First-principles data

Formula, System, Functional, Remark, Result
reaction of SiH2I2 with N2H4 to form SiHI2NHNH2 and H2 in the gas phase, -, r2SCAN-D4//ωB97X-D3(BJ), -, molar reaction enthalpy Δ_rH at T = 298 K -64.3 kJ mol⁻¹
8-formula-unit CaTiO3 perovskite supercell with 4 La substituted for Ca and 4 Al for Ti, "single SQS, zero stress, space group P1", r2SCAN+rVV10, not checked against measurements, VBM O fraction 0.96; Ti contribution to the conduction band minimum 0.86; O contribution to the conduction band minimum 0.10